Computed values

* wurtzite AlN (space group P63mc), Hf on Al's site next to Li on Al's site, charge 0, spin 1/2, about C1 symmetry, nucleus: N with 4 Al at 1.88 to 1.90 Å, 2.91 Å from the atom with the most spin: r2SCAN on HSE06 geometries (remark: in a test radical the isotropic part was over 25% off the all-electron value) isotropic hyperfine parameter A_iso of ¹⁴N 3.72 MHz, axial part b of the ¹⁴N hyperfine interaction (A∥ = a_iso + 2b) 2.44 MHz
* GaN, Cd–Li complex (Cd_Ga–Li_i), charge +1, spin 1/2, about Cs symmetry, nucleus: N with 3 Ga at 1.94 to 1.95 Å and 1 Cd at 2.19 Å, with the most spin: HSE06 isotropic hyperfine parameter A_iso of ¹⁴N 18.0 MHz, axial part b of the ¹⁴N hyperfine interaction (A∥ = a_iso + 2b) 23.5 MHz, ¹⁴N NQCC 3.32 MHz, quadrupolar asymmetry parameter η_Q 0.04, net unpaired spin inside the atomic Voronoi polyhedron 0.483 electrons, net s-electron spin within the atom's projector augmented-wave sphere 0.013 electrons
* BN (space group F-43m), C on N's site next to a vacancy of N, charge +1, spin 1/2, about Cs symmetry, nucleus: N with 4 B at 1.56 to 1.57 Å, 6.64 Å from the atom with the most spin: PBEsol on HSE06 geometries isotropic hyperfine parameter A_iso of ¹⁴N 2.12 MHz, axial part b of the ¹⁴N hyperfine interaction (A∥ = a_iso + 2b) 0.42 MHz, ¹⁴N NQCC -0.05 MHz, net unpaired spin inside the atomic Voronoi polyhedron 0.007 electrons